Simulation summary

## RhPt5 (space group Cmmm)
r2SCAN+SOC results
E_form: 0.0 eV atom⁻¹

## La4Pd3PtP2As2O4 (space group Fmm2)
HSE06 results
remark: doubtful: it includes the strain energy of another functional's geometry
La2Pd2PAsO2–La2Pt2PAsO2 mixing energy (P4mm endmembers as reference): -9.084 meV atom⁻¹

## Zn3SSeTe (space group Imm2)
PBEsol results
average volume per atom: 23 Å^3/atom

## RbCdSbCl6 (space group P312, #149)
PET-OMat-S (machine-learned potential) results
c44: 5.11 GPa
VRH Poisson's ratio: 0.332
aggregate compressional wave velocity V_P: 2.629 km s⁻¹
isotropic aggregate V_S: 1.317 km s⁻¹
elastic-constant Debye temperature T_D: 135.3 K

## TiPd2, slab model of the (001) surface, approximately 9 Å thick, with Co on the outermost Pd sites
PBEsol results
density of states within about 0.2 eV of the Fermi energy: 0.833 states/eV per atom
spin polarization near E_F: -15.36 %
largest local magnetic moment (spin contribution): 0.978 μ_B

## CoPTe (space group Pmn21), (100) surface, 9.0 Å film
LDA results
density of states within about 0.2 eV of the Fermi energy: 0.595 states/eV per atom

## Ti3Ir2Sn3 (space group P-62m, #189), Sc_Ti defect, sublattice concentration 1/9
r2SCAN results
unit cell dimension a: 7.421 Å
unit-cell parameter c: 3.022 Å
doped-site bond distance d_avg, averaged over the 12 nearest neighbours: 2.940 Å
change in cell volume per atom: 1.212 %

## ZrSn2S3Se3 (space group P3m1, #156), P_S defect (site 3 of 3), sublattice concentration 1/12
r2SCAN results
calculated largest energy gap near the Fermi level: 0.212 eV
calculated energy gap between occupied and unoccupied states: 0.000 eV